Calculated properties

[PBEsol] Sr2Zn6Ga3 (space group P-62m), (10-10) surface, 13.3 Å film: γ_surf = 0.78 J m-2
[LDA] tetragonal CaLa2O2(101) (space group #139), film thickness 12.0 Å: γ_surf = 0.70 J m-2
[HSE06] Ga4SiO8 (space group C2/m), (001) surface, 15.1 Å film: γ_surf = 1.46 J m-2
[r2SCAN] orthorhombic NiBiTe(110) (space group #31), film thickness 12.7 Å: γ_surf = 0.44 J m-2
[r2SCAN] tetragonal Mg5Se4Te(100) (space group #119), film thickness 6.4 Å: γ_surf = 0.52 J m-2
[MACE-MPA-0 (machine-learned potential)] monoclinic TiVS3(010) (space group #11), film thickness 9.7 Å: γ_surf = 0.75 J m-2
[PBEsol] tetragonal Mg2Zn3Te5(100) (space group #119), film thickness 4.4 Å: γ_surf = 0.29 J m-2
[BEEF-vdW] beta-NaGaO2(010), film thickness 10.8 Å (remark: doubtful: it includes the strain energy of another functional's geometry): γ_surf = 1.09 J m-2
[PET-OMat-S (machine-learned potential)] orthorhombic CaAu2Al(100) (space group #62), film thickness 3.7 Å: γ_surf = 0.87 J m-2
[PBEsol] cubic RhPdZnGa(110) (space group #216), film thickness 4.2 Å: γ_surf = 1.53 J m-2
[TPSS] trigonal NaLiBe2As2(11-20) (space group #164), film thickness 7.6 Å (remark: doubtful: it includes the strain energy of another functional's geometry): γ_surf = 0.60 J m-2
[HSE06] orthorhombic Zn3SSeTe(100) (space group #44), film thickness 10.1 Å: γ_surf = 0.31 J m-2
[HSE06] tetragonal Sc2ZrCo3(110) (space group #123), film thickness 8.8 Å (remark: doubtful: it includes the strain energy of another functional's geometry): γ_surf = 1.89 J m-2
[LDA] orthorhombic CsSnF3(010) (space group #62), film thickness 4.5 Å (remark: doubtful: it includes the strain energy of another functional's geometry): γ_surf = 0.21 J m-2
[r2SCAN+SOC] monoclinic IrBiSb(100) (space group #14), film thickness 6.1 Å (remark: doubtful: it includes the strain energy of another functional's geometry): γ_surf = 0.76 J m-2
[r2SCAN] orthorhombic TlCNS(010) (space group #57), film thickness 13.3 Å: γ_surf = 0.17 J m-2
[r2SCAN] monoclinic Ga3Al2N2Sb3(010) (space group #8), film thickness 5.7 Å: γ_surf = 0.28 J m-2
[MACE-MPA-0 (machine-learned potential)] tetragonal BiNbO4(101) (space group #88), film thickness 9.6 Å: γ_surf = 0.45 J m-2
[PET-OMat-S (machine-learned potential)] BaZrPd2Sb2 (space group P-3m1), (10-10) surface, 11.8 Å film: γ_surf = 0.88 J m-2
[PBEsol] trigonal MgCd3STe3(11-20) (space group #156), film thickness 6.7 Å: γ_surf = 0.27 J m-2
[SevenNet-l3i5 (machine-learned potential)] orthorhombic BaMg5Pt2(010) (space group #71), film thickness 4.1 Å: γ_surf = 0.67 J m-2
[r2SCAN+rVV10] Sc2AlNbO7 (space group Cm), (010) surface, 4.4 Å film: γ_surf = 1.57 J m-2
[r2SCAN] cubic NbW2Mo(110) (space group #225), film thickness 4.5 Å: γ_surf = 3.04 J m-2
[rigid-ion Morse (force field)] orthorhombic MgZn4O5(010) (space group #71), film thickness 8.5 Å: γ_surf = 1.03 J m-2